DFT results

MnCoP4 [P2/m]; DFT-PBEsol; mean P–neighbor distance (4 nearest neighbors): 2.243 Å
InGaAsP [Pmm2], 1 + 1 superlattice; DFT-PBEsol; mean P–neighbor distance (4 nearest neighbors): 2.470 Å
monoclinic Pd2AsPBr2 [P2_1]; DFT-PBE; mean P–neighbor distance (4 nearest neighbors): 2.356 Å
Ga2AsP [P2/m], 1 + 1 superlattice; DFT-PBE; mean P–neighbor distance (4 nearest neighbors): 2.390 Å; mean As–neighbor distance (4 nearest neighbors): 2.465 Å
orthorhombic In2GaAlAs2P2 [Pmm2], 2:2 superlattice; DFT (LDA); mean P–neighbor distance (4 nearest neighbors): 2.453 Å
monoclinic In3AlP4 [Cm]; DFT-PBEsol; mean P–neighbor distance (4 nearest neighbors): 2.501 Å
InGa3As2P2 [Pm]; DFT-PBEsol; mean P–neighbor distance (4 nearest neighbors): 2.418 Å